PBEsol predicts that the (100) surface of V4Fe4Ir5 (space group I4/m) (9.4 Å film) (remark: doubtful) has a mean density of states in a window of roughly ±0.2 eV centred on EF of 0.991 states/eV per atom, a spin polarization around the Fermi energy of -17.96 % and a maximum local spin moment of 2.287 μ_B.
PBEsol gives the (001) MgHfSb surface (space group P4/nmm, No. 129) (7.3 Å film) (remark: doubtful) a mean density of states in a window of roughly ±0.2 eV centred on EF of 0.319 states/eV per atom.
HSE06 gives the (100) PtAu surface (space group Cmmm, No. 65) (5.6 Å film) (remark: doubtful) a mean density of states in a window of roughly ±0.2 eV centred on EF of 0.313 states/eV per atom.
BLYP gives Cu2GeSSe2 (space group Imm2) a mean density of states in a window of roughly ±0.2 eV centred on EF of 0.182 states/eV per atom.